Calculated properties

1. Cu2ZnSnSeTe3 (Cm), (001) in-plane biaxial strain of +2%: DFT-PBEsol volume 26.9 Å³ per atom
2. MgHgSn2As3P (P1): hybrid DFT (HSE06) calculated band gap 0.68 eV
3. Ti3Ir (Immm): DFT-PBEsol bulk modulus 174 GPa
4. AlB2N3 (Imm2), -0.5% uniaxial deformation along [010]: hybrid DFT (HSE06) calculated smallest direct gap 4.832 eV
5. Hg4Mg2SeTe5 (Cm): HISS calculated band gap 1.08 eV
6. silicon dioxide (SiO2) (Ibam): DFT (r2SCAN) lowest optical phonon at the zone centre (negative if imaginary) -45.15 cm⁻¹, mean electronic relative permittivity 2.344, long-wavelength refractive index (mean over directions) 1.531 [experiment: SiO2 (amorphous): electronic permittivity 2.25, refractive index 1.46 (infrared)]
7. Tl2PtCl6 (Fm-3m): GW (G0W0 from r2SCAN) calculated band gap 3.64 eV
8. Ti2WNi (Fm-3m): DFT (r2SCAN) formation energy -0.16 eV per atom